First-principles data

formula, symmetry, case, method, remark, result
SiH3SiH2 adsorbed on Ir(111) precovered with 2.5 Me-amd per nm², -, "1.61 nm² cell, Me-amd: N,N'-dimethylacetamidinate", rev-vdW-DF2, this method missed its lab check on clean surfaces; a bond is so stretched that an adsorbate may be little more than its pieces, formation energy w.r.t. SiH4(g) + H2(g) -1.98 eV
amorphous In2O3, -, "O atom (bonded to 4 In at 2.05 to 2.28 Å), defect-free, quenched sample 5", r2SCAN, such values missed their lab check; a learned potential made the glass, ¹⁷O C_Q 2.62 MHz; asymmetry parameter η of the electric field gradient tensor 0.64
amorphous In-Ga oxide (In:Ga = 3:1), -, "O atom (neighbours In at 2.03 Å (which has 6 O), In at 2.09 Å (5 O), In at 2.16 Å (6 O)), defect-free, quenched sample 7", LAK ΔSCF on r2SCAN geometries, not checked against measurements; a learned potential made the glass, O 1s BE shift vs. mean O BE of the defect-free film -0.08 eV
single Co adatom on Mo(110) with Ti in a quarter of its top layer, -, -, r2SCAN+rVV10, not checked against measurements; functionals disagree on its spin; the added element's arrangement is assumed, adatom migration barrier for hopping in the most favourable direction 0.587 eV
surface site with coordination number 5 on α-AlF3(01-12), -, "reaction Al(dmae)* + 2 F* → Al vacancy + AlF2(dmae)(g) (dmae = 2-dimethylaminoethoxide) at a top Al atom (originally bonded to 5 F), in-plane supercell area: 1.92 nm2", r2SCAN+rVV10, not checked against measurements, energy cost of releasing the etch product from the surface into the gas phase 5.77 eV
gas-phase protolysis MnCp2 + CH3OH → Mn(CH3O)Cp + CpH, -, -, ωB97X-D3(BJ), a ground state's spin is unsure, "activation entropy at 298 K and 1 bar (from separated reactants, sextet path) -151.5 J/(mol K); zero-point contribution to the activation enthalpy (from separated reactants, sextet path) -8.7 kJ/mol"
uncovered Al(111) surface, -, "reaction ZnEt* → Zn* + Et* (further dissociation; following ZnEt2 → ZnEt* + Et*; the grafted Zn is bonded to three Al of the surface), 1.10 nm² simulation cell", rev-vdW-DF2//r2SCAN+rVV10, not checked against measurements, forward activation energy 0.61 eV; backward reaction barrier 0.45 eV
bare TiC(100), -, "ordered monolayer of the thiol C12H26S (R-SH → RS* + ½ H2, R = dodecyl), 3.57 molecules per nm², 1 per cell", optB88-vdW on rev-vdW-DF2 geometries, not checked against measurements; noisy by about 0.05 eV, bare-substrate work function 4.71 eV
o-hafnium dioxide, No. 29, "Ti substitutional on Hf adjacent to a C substitutional on O (Ti_{Hf}–C_{O}), charge -1, spin 1/2, on the O site with 3 Hf at a mean 2.10 Å, about C1 symmetry, nucleus: Hf with 6 O at 2.03 to 2.29 Å and 1 C at 2.25 Å, 2.25 Å from the atom with the most spin", DD-PBE0 on HSE06 geometries, this charge is never the stable one; the electron may be partly the host's own, N↑ − N↓ in the atom's Voronoi cell 0.009 electrons
ZnF2(101) facet, -, "reaction Zn(CH3)2* → Zn vacancy + Zn(CH3)2(g) at a top Zn atom (originally bonded to 5 F), in-plane supercell area: 1.32 nm2", r2SCAN+rVV10, not checked against measurements; a state may be metastable, energy cost of releasing the etch product from the surface into the gas phase 1.22 eV
CH3CH2CH2CH(ads) → CH3CH2CH2C(ads) + H(ads) on Al/Cu-terminated θ-CuAl2(101), -, -, rev-vdW-DF2, this method missed its lab check, "E_TS − E_IS, with the adsorbed reactant as initial state 1.14 eV"
formation of Ru(C2H5)Cl2I(CO)2 from RuCl2(CO)2 and CH3CH2I by gas-phase oxidative addition, -, -, PW6B95-D3(BJ)//ωB97X-D3(BJ), the same calculation in ωB97M-V missed its lab check on activation energies; backside and radical paths weren't searched, ΔH‡(298 K) relative to separated reactants on the singlet surface 27.1 kJ/mol
O_i near the a-HfO2/a-InGaZnO4 interface, -, "5.5 Å from interface 2 in a-HfO2, coordinated by 2 Hf and 1 O in the +2 charge state and by 3 Hf in the -2 charge state", r2SCAN, one site in one model; a metastable level in HSE06; the glass itself may hold the carrier; not converged with the cell's size; its depth differs with its charge; the same calculation in HSE06 missed its lab check, Fermi level above the amorphous InGaZnO4 VBM at which charge states -1 and -2 have equal formation energy 1.02 eV
nitrided SiO2 film on a 4H-SiC(11-20) substrate, -, Si atom (bonded to 1 N at 1.78 Å and 3 C at 1.86 to 1.91 Å; 4.7 Å from the defect's centre; 2.2 Å into the 4H-SiC from the interface) at interstitial H (charge -1; 6.8 Å into the 4H-SiC from the interface) in a stack, HSE06, one small model of the interface, IAO atomic charge of silicon in the electronic ground state 1.16 e
monoclinic zirconium oxide, No. 14, "N substitutional on O adjacent to a Hf substitutional on Zr (N_{O}–Hf_{Zr}), charge +2, spin 1/2, on the O site with 3 Zr at a mean 2.09 Å, about C1 symmetry, nucleus: Zr with 7 O at 2.03 to 2.29 Å, 3.12 Å from the atom with the most spin", DD-PBE0 on HSE06 geometries, the isotropic part lacks core polarization, Zr-91 spin-dipolar hyperfine constant A_dip (A∥ = A_iso + 2A_dip) -3.03 MHz
zircon-type ZrSiO4, -, "Cl interstitial (Cl_{i}), at the lowest point of the migration energy curve", HSE06, a rival form or path lies close; not checked against measurements, "defect relaxation volume in charge state +1 at E_F = E_VBM 11.8 Å³; relaxation volume for q = +1, E_F at the CBM 16.2 Å³"
amorphous indium-gallium oxide (1:5 In:Ga), -, "O vacancy (charge +1; the missing O was bonded to 1 In and 2 Ga; nearest metals In at 2.1 Å, Ga at 2.2 Å, Ga at 2.4 Å, Ga at 2.8 Å and Ga at 2.8 Å)", HSE06, not checked against measurements; a learned potential made the glass, ΔE vs. the mean of the q+1 and q−1 charge states (state q never stable if ΔE > 0) 0.17 eV
amorphous indium-zinc oxide (5:1 In:Zn), -, "H atom (of a hydroxyl; nearest O at 0.968 and 2.17 Å; its O has Zn at 2.01 Å (which has 4 O), In at 2.17 Å (5 O)) at interstitial H (charge +1; as a hydroxyl; nearest metals Zn at 2.4 Å, In at 2.7 Å, In at 2.8 Å, In at 3.0 Å and In at 3.5 Å)", r2SCAN, "such values missed their lab check, which had only other elements; a learned potential made the glass", NQCC C_Q for ²H 0.295 MHz; asymmetry parameter η of the electric field gradient tensor 0.02
amorphous indium gallium zinc oxide with an atomic ratio of In:Ga:Zn = 3:2:1, -, "O atom (bonded to 2 In and 2 Ga at 1.87 to 2.59 Å), defect-free, melt-quenched sample 6", HSE06 on r2SCAN geometries, such values missed their lab check; a learned potential made the glass, ¹⁷O C_Q 3.51 MHz
clean NiSi(010) surface (indexed in Pnma with b as the shortest axis), -, "Hf atom (bonded to 4 I, and to 3 Si and 4 Ni of the surface) of intact adsorbed HfI4, areal coverage of 0.89 per square nanometer", RPBE ΔSCF on r2SCAN+rVV10 geometries, "its lab check passed, but had no case like this; the thin slab distorts; the surface is metastable, as it has a lower form; partly dissociated, with a bond stretched by over 18%; its calibration, in a metal, may not carry over; at best metastable, as a reacted form is lower; less sure for a transition metal in a compound", "Hf 4f7/2 core-level binding energy (CLBE, Fermi-level reference, aligned to one measured peak) 15.32 eV"
clean α-Al2O3(1-102) surface, -, "ordered monolayer of the alcohol C4H10O (R-OH → RO* + H*, R = butyl, H* on a surface anion), 4.11 molecules/nm², 1 per cell", rev-vdW-DF2, -, tail gauche bond count 0 per cell; average number of bonds formed with the substrate 1 per molecule; adsorbate oxygen to surface aluminum bond length 1.83 Å
amorphous gallium-zinc oxide (1:1 Ga:Zn), -, "Zn atom (bonded to 4 O; 3.71 Å from the defect) at an O vacancy (charge +2; the missing O was bonded to 2 Ga and 1 Zn; nearest metals Ga at 3.0 Å, Zn at 3.0 Å, Ga at 3.0 Å, Ga at 3.0 Å and Ga at 3.7 Å)", r2SCAN, "not checked against measurements; a learned potential made the glass; includes a lasting rearrangement of the glass; without the cell's charged background, about 0.2 eV higher per unit of positive charge; with the core hole its sign may differ", "ΔE_B(Zn 1s, initial state) with respect to the pristine-film Zn average 0.02 eV; initial-state Zn 1s core-level binding energy shift relative to the same atom in the defect-free structure 0.28 eV"
amorphous gallium-zinc oxide (2:1 Ga:Zn), -, "O atom (of a hydroxyl; neighbours Ga at 1.87 Å (which has 4 O), Ga at 2.03 Å (5 O); H at 0.971 Å; 0.97 Å from the defect) at interstitial H (charge -1; as a hydroxyl; nearest metals Ga at 2.4 Å, Ga at 2.6 Å, Ga at 2.8 Å, Ga at 2.9 Å and Ga at 3.1 Å)", r2SCAN ΔSCF, "a learned potential made the glass; metals trap two of the electrons; without the cell's charged background, about 0.2 eV higher per unit of positive charge", O 1s BE shift vs. mean O BE of the defect-free film 1.62 eV
(2×1)-reconstructed Si(100) surface with each dimer atom capped by a single H, -, "etch step H2O2(g) → H2O (near the surface, with no covalent bond to it) + O (on the site's neighbour Si and a further Si), with the surface's Si-Si parted (the first reaction of H2O2 near the C-Si back bond of (*Si)2(*SiH)CH; C in place of the reacting Si atom), lateral cell size: 1.18 nm²", transition-state theory on HSE06-D3(BJ)//r2SCAN+rVV10, r2SCAN+rVV10 missed its lab check on barriers; another bond may react more easily, log₁₀ of the barrier-crossing rate (s⁻¹ per free site) from the gas phase at 25 °C and 1 Torr -6.5; log₁₀ of the barrier-crossing rate (s⁻¹ per free site) from the gas phase at 250 °C and 1 Torr -2.6; log₁₀ of the barrier-crossing rate (s⁻¹ per free site) from the gas phase at 600 °C and 1 Torr -0.3; log₁₀ of the surface reaction rate constant k (s⁻¹) from the adsorbed state at 25 °C -1.7; log₁₀ of the surface reaction rate constant k (s⁻¹) from the adsorbed state at 250 °C 4.2; log₁₀ of the surface reaction rate constant k (s⁻¹) from the adsorbed state at 600 °C 7.4